{"formula": "Zn2CdWO6", "sg": "Imm2", "xc": "DFT-PBEsol", "formation energy [eV per atom]": -1.46}
{"formula": "PbAl2TiO6", "sg": "R32", "xc": "DFT-PBE", "formation energy [eV per atom]": -2.35}
{"formula": "Co1 Rh1", "sg": "R-3m", "xc": "MACE-MPA-0 (machine-learned potential)", "formation energy [eV per atom]": 0.08}
{"formula": "Al3 Ga1 In4 N8", "sg": "P3m1", "xc": "PET-OMAD-S (machine-learned potential)", "formation energy [eV per atom]": -0.54}
{"formula": "I1 K3 Mo2 O7", "sg": "P63/mmc", "xc": "RPBE", "remark": "doubtful: it includes the strain energy of another functional's geometry", "formation energy [eV per atom]": -1.94}
{"formula": "Mo1 Ti1", "sg": "Pm-3m", "xc": "DFT-r2SCAN", "formation energy [eV per atom]": -0.01}
{"formula": "Ge1 Nb1 Si5 W2", "sg": "I4mm", "xc": "DFT-PBEsol", "formation energy [eV per atom]": -0.44}
{"formula": "B6 Sm4 V3", "sg": "R-3m", "xc": "DFT-PBE", "formation energy [eV per atom]": -0.34}
{"formula": "Mo1 Se4 W1", "sg": "P3m1", "xc": "vdW-DF-cx", "remark": "doubtful: it includes the strain energy of another functional's geometry", "formation energy [eV per atom]": -0.39}
{"formula": "Hf1 N2 O1 Zr1", "sg": "Cm", "xc": "DFT-r2SCAN", "formation energy [eV per atom]": -2.47}
{"formula": "C4 Si3 Ti1", "sg": "P3m1", "xc": "MACE-MPA-0 (machine-learned potential)", "formation energy [eV per atom]": -0.18}
{"formula": "CaB2VO6", "sg": "P-1", "xc": "PBE+U", "formation energy [eV per atom]": -2.92}